{"compound": "cubic AlSb", "space_group": "F-43m", "system": "Sb-site Ge at the (111) ISF, q = -1, with respect to the same defect in the bulk on the polar fault's low-energy side", "method": "r2SCAN (VASP)", "remark": "not checked against measurements; uncertain by about 0.005 eV from the potential step across the fault", "segregation energy E_seg (negative if favourable) in locally hexagonal stacking, 0.5 Å from the fault centre on the anion-face side [eV]": 0.037, "E_seg (hexagonal stacking, 3.1 Å from the fault midplane toward the cation face) [eV]": 0.027, "relative energy of the site in a cubic-stacked layer 4.0 Å from the fault centre towards the anion-terminated face [eV]": 0.013, "relative energy of the site in a cubic-stacked layer 11.2 Å from the fault centre towards the anion-terminated face [eV]": 0.000}
{"compound": "oxygen vacancy in amorphous mixed In–Ga oxide, metal ratio In:Ga = 3:1", "system": "number of atoms: 180, sample index: 1, Fermi level: CBM, reference: ½O2", "method": "DFT-r2SCAN", "remark": "a learned potential made the glass; not checked against measurements", "combined formation (lowest) and long-range migration energy, E_f + Eb, in the +2 charge state [eV]": 2.67}
{"compound": "InP(110) (clean surface)", "system": "reaction AsH2C(CH3)3(g) → AsHC(CH3)3* + H* (dissociative adsorption; AsHC(CH3)3 goes to the In atom and H to the P atom) at two top atoms that surface each other across a trough (bare In and bare P), lateral cell size 1.47 nm²", "method": "r2SCAN+rVV10", "remark": "charges from the smooth valence density", "transition-state Bader charge of the reacting indium atom [e]": 0.86, "transition-state Bader charge of the reacting phosphorus atom [e]": -0.71, "transition-state Bader charge of the reacting arsenic atom [e]": 0.26, "transition-state Bader charge of the reacting hydrogen atom [e]": 0.02}
{"compound": "tetragonal TiSrO3", "system": "(H(i)–V(Sr)) defect complex, charge 0, spin 1/2, about C1 symmetry, nucleus: O with 2 Ti at 1.90 to 2.06 Å and 2 Sr at 2.56 to 2.72 Å, 2.66 Å from the atom with the most spin", "method": "DFT-HSE06", "remark": "this charge is never the stable one; some of the distortion may be the host's own", "PAW-sphere p spin population of the atom [electrons]": 0.061}
{"compound": "layered hexagonal phase of GaN with a scandium cation fraction of 8.33%, constrained to stay flat", "system": "pinned to the wurtzite polymorph's (0001) surface mesh, biaxial in-plane strain of +1%, cation disorder from a single Ga44Sc4N48 SQS", "method": "HSE06 on r2SCAN+rVV10 geometries", "remark": "this method missed its lab check", "computed Eg (counting any defect levels) [eV]": 3.10}
{"compound": "AbA/BcB/CaC/AcA-stacked 4-layer MoS2", "system": "stacking written from the bottom layer up, anion sites capitalized", "method": "r2SCAN+rVV10", "remark": "not checked against measurements", "difference in mean electrostatic potential at the atomic sites (layer 2 minus layer 1, counted from the bottom) [mV]": -47.1, "interlayer electron transfer from layer 1 up to layer 2 [×10¹² cm⁻²]": 1.69, "difference in mean electrostatic potential at the atomic sites (layer 3 minus layer 2, counted from the bottom) [mV]": -56.5, "interlayer electron transfer from layer 2 up to layer 3 [×10¹² cm⁻²]": 1.77, "difference in mean electrostatic potential at the atomic sites (layer 4 minus layer 3, counted from the bottom) [mV]": -8.5, "interlayer electron transfer from layer 3 up to layer 4 [×10¹² cm⁻²]": 0.05}
{"compound": "silicon-rich hydrogenated amorphous silicon nitride (SiN:H) with 13% H (modelled as Si52N56H16)", "system": "reaction Si-N + H2 → Si-H + H-N of one molecule with one Si-N bond, at one 1.79 Å bond picked for a low transition state, with the attacked Si bonded to 2 N and 2 Si, and the leaving N to 3 Si at angles of 112° and 115° to the bond", "method": "rev-vdW-DF2 on r2SCAN+rVV10 geometries", "remark": "not checked against measurements; the glass is a bond-switching model", "insertion energy of the intact molecule from the gas phase to a site beside the bond in the empty glass [eV]": 0.27}
{"compound": "amorphous Al2O3 with 7.2 OH per 100 Å² of surface", "system": "reaction [C6H13S]* + MoO2Cl2 → Cl* + [C6H13S]MoO2Cl at a full inhibitor layer of hexanethiol (bound by HexSH + OH* → C6H13S* + H2O; 4.5 per nm²), less one molecule per cell,, slab cell with a surface area of 1.11 nm²", "method": "rev-vdW-DF2//r2SCAN+rVV10", "remark": "not checked against measurements; one patch of a glass that a learned potential made; the separated products may be too high; the slab has a lower form", "reaction energy between isolated reactants and isolated products [eV]": 0.31}
{"compound": "the aqueous oxidation of the Si-H bond of Si(SiH3)3-H (a cluster model of silicon) by H2SO5", "system": "3 further explicit waters, etchant at 1 mol/L, its parts already together, one-step oxidation", "method": "ωB97M-V/SMD//B3LYP-D4", "remark": "this method missed its lab check; probably too high, as this functional overestimates saddles with a long O-O bond", "Gibbs energy of the transition state relative to the separated reactants (Si-O forms, H-O forms, Si-H breaks, O-O breaks and H transfer, 25 °C) [kJ/mol]": 139.4}
{"compound": "gaseous TiCl(OMe)3", "system": "name: chlorotrimethoxotitanium", "method": "ωB97M-V without VV10//ωB97X-D3(BJ)", "μ [D]": 4.00}
{"compound": "gas-phase reaction ZrBr4 → ZrBr3 + Br", "method": "a collision-limit estimate on ωB97M(2)//PBE0-D3(BJ)", "remark": "not checked against measurements", "log10 of the upper-bound first-order rate constant (s⁻¹) in the high-pressure limit at 200 °C": -27.4, "log10 of the upper-bound first-order rate constant (s⁻¹) in the high-pressure limit at 300 °C": -19.5, "log10 of the upper-bound first-order rate constant (s⁻¹) in the high-pressure limit at 400 °C": -14.0}
{"compound": "single Mo adatom on the W(110) surface whose outermost layer is one-quarter Ru", "method": "transition-state theory on RPBE with r2SCAN+rVV10's prefactor", "remark": "not checked against measurements; the added element's arrangement is assumed", "site-to-site jump frequency per path along the easiest direction at 25 °C [s⁻¹]": 0.00017, "site-to-site jump frequency per path along the easiest direction at 100 °C [s⁻¹]": 0.30, "site-to-site jump frequency per path along the easiest direction at 250 °C [s⁻¹]": 1500, "site-to-site jump frequency per path along the easiest direction at 400 °C [s⁻¹]": 170000}
{"compound": "the gas-phase dissociative electron attachment e⁻ + VI4 → VI3⁻ + I", "method": "B2GP-PLYP-D3(BJ)//ωB97X-D3(BJ)", "remark": "not checked against measurements", "thermochemical threshold at 0 K [eV]": -0.73}
{"compound": "cubic C", "space_group": "Fd-3m", "system": "Sn(C) defect", "method": "DD-RSH-CAM", "r_min(Sn–C), charge state q = +1 [Å]": 1.87, "off-center displacement of Sn (charge state +1) [Å]": 0.01}
{"compound": "glassy Si4O5N2", "system": "one He atom, at one supercell's bottleneck, ringed by 7 Si, 1 N and 6 O atoms and centred 1.94 Å from the nearest atom of the empty host, with a closest He–O contact of 2.20 Å", "method": "r2SCAN+rVV10", "remark": "a learned potential made the glass", "jump length across the barrier [Å]": 3.4, "largest net host-atom displacement for the hop across the barrier [Å]": 0.1, "ΔE‡ for that one hop from the shallower to the deeper site (coarser settings) [eV]": 0.04, "single-jump Ea from the more stable side (coarser settings) [eV]": 0.58}
{"compound": "wurtzite GaN doped with 50% In on the cation sites", "system": "zero pressure, one Ga24In24N48 SQS", "method": "DFT-HSE06", "remark": "not checked against measurements", "√(C33^D/ρ) [km s⁻¹]": 6.84}